DFT results

ordered Sn0.25Si0.75S2 (P-4)
functional: r2SCAN
highest phonon frequency at q = 0 for the cell used in the calculation: 569.3 1/cm
ΔE_mix vs. I-42d SiS2 and I-42d SnS2: -1.842 meV atom⁻¹

TiSnTe4 (P3m1)
functional: HSE12+SOC
density of states N(E) averaged over approximately EF ± 0.2 eV: 0.189 states/eV per atom

YLiRb2Cl6 (Fm-3m)
functional: r2SCAN
cell volume per atom: 27.5 Å³/atom

Al3PO7 (R3m)
functional: LDA
CBM effective mass: 0.45 m_0

Sc4SbTe4 (C2/m), under uniaxial strain of -2% in the [001] direction
functional: r2SCAN+D3(BJ)-ATM
calculated energy gap: 0.00 eV

VCsCl6 (R-3)
functional: PET-OMAD-S (machine-learned potential)
bulk modulus B: 10 GPa

4H-Cu (P63/mmc)
functional: PBEsol
room-temperature resistivity: 2.0 micro-ohm cm
measured: Cu (Fm-3m): resistivity 1.69 μΩ cm (293 K, pure)

ZrLuSbO6 (P312)
functional: vdW-DF2
calculated energy gap: 2.48 eV

ordered Sr0.25Ca0.75Ge (Cm), under uniaxial strain of -1% in the [100] direction
functional: PBEsol
lowest optical-branch frequency at the BZ center (negative for an imaginary mode): 89.27 1/cm

Cd5S2Se2Te (Imm2)
functional: r2SCAN
CBM effective mass: 0.11 m_0

YLa2Mg (P4mm)
functional: HISS+SOC
calculated energy gap: 0.00 eV

ordered Ga0.25Al0.75N (C2/m), -2% equibiaxial strain in (001)
functional: OFR2
strain energy: 12.88 meV atom⁻¹
mean in-plane stress σ∥ (positive = tensile): -12.27 GPa

GaLu3N (Pm-3m)
functional: vdW-DF2
remark: without LO-TO splitting
highest optical phonon frequency at Γ: 418 1/cm

In2PN (P3m1)
functional: r2SCAN
E_f: -0.07 eV/atom

NiCoGe2Si2 (R-3m)
functional: PBEsol
lowest optical-branch frequency at the BZ center (negative for an imaginary mode): 90.44 1/cm

Zn2HgCd3Te3Se3 (Cm)
functional: LDA
E_f: -0.42 eV/atom

BSi2P (I-42d)
functional: r2SCAN+SOC
calculated energy gap: 0.53 eV

LiYTe2 (R3m)
functional: LDA
hole effective mass (harmonic mean over directions): 0.988 m_0

Al2CdTe4 (I422)
functional: PBEsol
calculated energy gap: 0.00 eV

Pd2CaBaO6 (Amm2)
functional: PBEsol
remark: doubtful
CBM effective mass: 1.32 m_0

ordered Hf0.75Zr0.25C (Pm-3m)
functional: vdW-DF-cx
remark: doubtful: it includes the strain energy of another functional's geometry
E_f: -1.08 eV/atom

RbAsTe2 (R3m)
functional: LDA
hole effective mass (harmonic mean over directions): 0.766 m_0

Bi3SbS3Te3 (Pm), -2.4% uniaxial strain along [010], other dimensions held
functional: r2SCAN+D3(BJ)
average nearest-neighbour interatomic distance: 2.886 angstrom
smallest first-neighbour distance of antimony: 2.671 angstrom
distance from antimony to the furthest atom in its first coordination sphere: 2.969 angstrom

PtZr3 (Pm-3n)
functional: PBEsol
E_f: -0.60 eV/atom